DFT results

NH$_{2}$/NH-terminated β-Si$_{3}$N$_{4}$(0001) (6.0 NH$_{2}$ nm⁻², 6.0 NH nm⁻²), band of the symmetric N-H stretch of weakly hydrogen-bonded NH2 bonded to Si (one mode per cell) at the reacting site after the step N-H* + N-Hf(NH2)3* → (N)2Hf(NH2)2* + NH3 (earlier: HfCl4 binds at N-H and loses Cl as HCl, then NH3 replaces the grafted group's Cl with NH2, releasing HCl (three times)), supercell cross-section 1.5 nm² by PBEsol (remark: not checked against measurements; the product may have lower forms; rough, from few k-points) -> IR band intensity per simulation cell (sum over both field directions parallel to the surface) 150 km/mol